DFT results

Ni6 Pd1 (Immm), (010) biaxial strain, ε = +0.8% | PBEsol | longest Ni bond length in the first coordination shell 2.837 Å | ε⊥ (normal to the (010) plane) -1.071 %
Mn6SnGeC2 (P4/mmm), +3% uniaxial strain along [001], other dimensions held | PBE | density of states N(E) averaged over approximately EF ± 0.2 eV 0.774 states/eV per atom | spin polarization near EF -46.52 % | maximum atom-resolved spin moment 2.225 Bohr magnetons | strain energy per atom 8.823 meV per atom | axial stress under uniaxial loading (tensile positive) 6.207 GPa
ordered Li3P0.5As0.5 (P-6m2), (10-10) biaxial strain, ε = +1.5% | SCAN | theoretical smallest valence-to-conduction band gap at the same k-point 2.426 eV
Ag6 Al1 Sn1 (Pmm2) | MACE-MPA-0 (machine-learned potential) | lowest zone-center optical phonon frequency (negative if imaginary) 53.66 cm-1